crystal & symmetry & system & functional & remark & result \\
\hline
LiZn2GaSe4 & I-42m & - & MACE-MPA-0 (machine-learned potential) & - & elastic constant C44 32.31 GPa; Poisson's ratio (Hill average) 0.292; longitudinal speed of sound in a polycrystal 4.088 km/s; transverse speed of sound in a polycrystal 2.218 km/s; elastic Debye temperature 256.1 K \\
cubic MgHfPd$_{2}$ & Fm$\bar{3}$m & +1% isotropic strain within the (111) plane & GGA-PBEsol & - & volume 16.9 Å³/atom \\
InAl6Sb3As4 & C2/m & at 2 GPa & r2SCAN meta-GGA & - & lattice constant a 12.82 Å; lattice constant b 3.795 Å; lattice constant c 11.87 Å; density 5.424 g/cm³; mean distance to the nearest neighbour 2.639 Å; shortest distance from Al to its first shell of neighbours 2.538 Å \\
Y3Ir2Cu & P4/mmm & - & GGA-PBEsol & doubtful & density of states within about 0.2 eV of the Fermi level 0.554 states/eV per atom \\
Sc2TiN2 & R-3m & - & GGA-PBEsol & doubtful & Drude plasma energy (mean over directions) 2.403 eV; Drude plasma energy (along c) 1.495 eV \\
tetragonal Y$_{2}$La$_{4}$Pd$_{3}$Pt$_{3}$ & I4/mmm & lattice parameters set to Ca$_{2}$La$_{4}$Pd$_{3}$Pt$_{3}$ values & HSE06 hybrid DFT & - & density of states within about 0.4 eV of the Fermi level 0.598 states/eV per atom \\
orthorhombic Nb$_{3}$V$_{2}$Cr & Cmmm & - & GGA-PBEsol & without LO-TO splitting & top optical phonon 264 cm-1 \\
Mg2Pd2Sn & Immm & - & HISS & - & lowest optical phonon at the zone centre (negative if imaginary) 49.05 cm⁻¹ \\
monoclinic NbTiGeSi$_{3}$ & C2 & - & GGA-PBEsol & - & phonon-limited resistivity at 300 K 12.3 μΩ cm \\
TiZnCu$_{2}$S$_{4}$ & #121 & - & GGA-PBEsol & doubtful & static permittivity 14.7 \\
monoclinic ordered Ge$_{0.875}$Si$_{0.125}$ & Cm & - & Tersoff (force field) & - & volume 22.3 Å³/atom \\
monoclinic Sc$_{2}$AlGaN$_{4}$ & C2/m & +1.2% isotropic strain within the (001) plane & GGA-PBEsol & - & lowest optical phonon at the zone centre (negative if imaginary) 125.4 cm⁻¹; mean electronic relative permittivity 8.499; long-wavelength refractive index (mean over directions) 2.915 \\
tetragonal InGa$_{2}$PSb$_{2}$ & I$\bar{4}$m2 & - & r2SCAN meta-GGA & - & density 5.284 g/cm³; mean distance to the nearest neighbour 2.576 Å; lattice constant a 4.261 Å; lattice constant c 18.30 Å; mean distance from the Sb site to its 4 nearest neighbours 2.701 Å \\
WMo3Se4Te4 & P3m1 & - & r²SCAN+D3(BJ) & without LO-TO splitting & top optical phonon 344 cm-1 \\
Sr2Mn2OS2F2 & I4/mmm & - & HISS & - & theoretical band gap 3.61 eV \\
cubic SrAg$_{5}$ & F$\bar{4}$3m & lattice parameters set to LaAg$_{5}$ values & r2SCAN meta-GGA & - & density of states within about 0.2 eV of the Fermi level 0.472 states/eV per atom; Drude plasma energy (mean over directions) 4.897 eV; resistivity times mean free path, ρλ (mean over directions) 15.75 10⁻¹⁶ Ω m² \\
GeSi2 & Imma & -1% uniaxial strain along [010] & r²SCAN0 & - & theoretical smallest direct gap 2.357 eV \\
tetragonal Bi$_{2}$VSbO$_{8}$ & I$\bar{4}$ & - & N12 & doubtful: it includes the strain energy of another functional's geometry & energy of mixing from BiVO4 and BiSbO4 in the I41/a structure 12.48 meV/atom \\
cubic ordered Mg$_{0.25}$Zn$_{0.75}$O & P$\bar{4}$3m & - & GGA-PBEsol & - & lowest optical phonon at the zone centre (negative if imaginary) 129.2 cm⁻¹ \\
orthorhombic Mg$_{2}$ZrGeN$_{4}$ & Pmn2$_{1}$ & - & HSE12s & - & theoretical band gap 4.30 eV \\
monoclinic ScBi$_{2}$AsSe$_{4}$Te$_{2}$ & Cm & - & r²SCAN+D3(BJ) & - & mean distance from As to its 3 nearest neighbours 2.678 Å; mean distance from Bi to its 3 nearest neighbours 2.881 Å \\
hexagonal Au$_{2}$Sb & P6$_{3}$/mmc & - & DFT-LDA & - & density of states within about 0.2 eV of the Fermi level 0.328 states/eV per atom \\
monoclinic NaAuPbSe$_{2}$ & P2/c & - & r2SCAN meta-GGA & without LO-TO splitting & top optical phonon 237 cm-1 \\
PdPbF6 & R-3 & - & AM05 & doubtful: it includes the strain energy of another functional's geometry & energy of formation -1.69 eV/atom \\
tetragonal NbMo$_{3}$ & P4$_{2}$/mmc & - & GGA-PBEsol & - & density of states within about 0.2 eV of the Fermi level 0.731 states/eV per atom; shear modulus (Hill average) 71.77 GPa; Young's modulus (Hill average) 196.5 GPa; elastic constant C11 443.0 GPa; elastic constant C12 162.3 GPa; elastic constant C13 152.0 GPa \\
monoclinic Cd$_{3}$Zn$_{3}$S$_{2}$Te$_{4}$ & Cm & +1.5% isotropic strain within the (001) plane & Stillinger-Weber (force field) & - & volume 28.4 Å³/atom \\
W3Mo3Al2 & Pmm2 & - & r2SCAN meta-GGA & - & electron-phonon coupling constant λ 0.380; electrons' mean free path at 300 K 6.400 nm \\
tetragonal V$_{2}$MnIr$_{3}$ & P4/mmm & - & MGGAC & - & net moment 1.26 μB/atom \\
tetragonal HfTaIn$_{4}$ & P4/mmm & - & HSE06 hybrid DFT & - & volume 22.3 Å³/atom \\
tetragonal ordered IrIn$_{0.5}$Ga$_{0.5}$ & P4/mmm & - & GGA-PBEsol & - & energy of formation -0.24 eV/atom \\
rhombohedral NiSnF$_{6}$ & R$\bar{3}$ & under 10 GPa pressure & GGA-PBEsol & - & largest spin moment on one atom 1.671 μB \\
hexagonal Cu$_{3}$Sn & P6$_{3}$/mmc & -2% isotropic strain within the (0001) plane & GGA-PBEsol & doubtful & density of states within about 0.2 eV of the Fermi level 0.295 states/eV per atom; energy relative to the unstrained cell 6.039 meV/atom \\